First-principles data

| Compound | Case | Theory | Remark | Lower bound on the uptake rate on Pt(111) relative to that on SiO$_{2}$ at 250 °C, as log10 | Lower bound on the uptake rate on Pt(111) relative to that on SiO$_{2}$ at 350 °C, as log10 | Upper bound for the uptake rate on Pt(111) relative to that on SiO$_{2}$, as log10, at 250 °C | Upper bound for the uptake rate on Pt(111) relative to that on SiO$_{2}$, as log10, at 350 °C |
|---|---|---|---|---|---|---|---|
| bare Pt(111) versus amorphous SiO2 with 4.1 OH per nm² | initial uptake of HfCl4 after the inhibitor trimethoxy(propyl)silane (100 Pa; a layer with a one-molecule gap in each cell wherever it stays), precursor at 10 Pa | transition-state theory on optB88-vdW//r2SCAN+rVV10 (no better than guessing on published processes) | r2SCAN+rVV10 missed its lab check on sticking probabilities; first steps on ideal surfaces, not a film's selectivity; one patch of a glass that a learned potential made; the limits are for a further step that takes 1 s or no time; the slab has a lower form; this approach missed its lab check on selectivity; uptake on Pt(111) is rough | -3.1 | -5.2 | 0.0 | 0.0 |